hybrid DFT (HSE06) run on beta-Ga₂O₃, Cl atom occupying an O lattice site next to a Li atom occupying a Ga lattice site, charge 0, spin 1/2, on the Ga site with 4 O at a mean 1.84 Å and the O site with 3 Ga at a mean 1.91 Å, about C1 symmetry, nucleus: Ga with 6 O at 1.92 to 2.08 Å, 2.0 Å from the atom with the most spin (remark: the isotropic part lacks core polarization) finished: principal ⁶⁹Ga hyperfine value (smallest in size) = -55.4 MHz, principal ⁶⁹Ga hyperfine value (middle in size) = -56.1 MHz, principal ⁶⁹Ga hyperfine value (largest in size) = -56.9 MHz